Task: estimate the DFT (PBEsol) result for perovskite-structured CaTiO3 (pseudomorphic (001) layer on LaNiO3, P21/m symmetry) (remark: not checked against measurements; its symmetry isn't settled).
Answer: lowest zone-center optical phonon frequency of the 20-atom cell without LO-TO splitting 20 1/cm and highest optical phonon frequency at q = 0 (20-atom cell, no non-analytical correction) 799 1/cm

Task: estimate the r2SCAN meta-GGA result for the Hf_{In}-V_{O} complex in InGaZnO4 in P2/m, #10 (ordered cation sublattice, In site [6 O, avg. 2.19 Å] and O site [1 Ga + 3 In, avg. 2.15 Å], net moment 1 μB (charge +2) and 0 μB (charge +1), charge +1 in a metastable configuration) (remark: one charge is never the lowest (negative U); the pair isn't bound at some charges; such barriers missed their lab check, and real ones can be far lower).
Answer: classical electron-capture energy barrier from the crossing of the configuration-coordinate curves, initial charge +2 0.10 eV and classical hole capture barrier at charge +1 from the configuration coordinate diagram 0.11 eV

Q: What does r2SCAN meta-GGA give for an In atom (bonded to 6 O; to 7 O without the defect; 2.49 Å from the defect) at interstitial H (charge +1; as a hydroxyl; nearest metals Ga at 2.4 Å, In at 2.5 Å, Ga at 2.5 Å, In at 2.5 Å and In at 2.6 Å) in amorphous In-Ga oxide (In:Ga = 3:1) (remark: such values missed their lab check, which had only other elements; a learned potential made the glass; the structure isn't a minimum in HSE06)?
A: The indium-115 quadrupolar coupling C_Q is -236 MHz and the EFG tensor asymmetry is 0.60.

Q: What does TASK give for interstitial H near the interface of Si3N4 on the polar faces of Al0.25Ga0.75N (N-face Al0.25Ga0.75N(000-1)/a-Si3N4 interface 2, 5.4 Å inside the Si3N4, first shell of 1 N for defect charge +1 and 1 Si for -1) (remark: one site in one model; a metastable level in HSE06; includes a wider rearrangement of the stack; not converged with the cell's size; the same calculation in HSE06 missed its lab check)?
A: The (0/-1) charge transition level above the VBM of Al0.25Ga0.75N is 1.74 eV.